Calculated properties

Task: estimate the r2SCAN+rVV10 result for the reaction aniline → C6H6N* + H* (by C-H scission, on the surface's metal atoms) on 0.25 ML O(hcp)/Ru(0001) in the (2×2) phase (1.01 nm² cell).
Answer: Bader charge of the reacting Ru atom at the transition state 0.12 e, Bader charge of the reacting C atom at the transition state -0.17 e and Bader charge of the reacting H atom at the transition state -0.04 e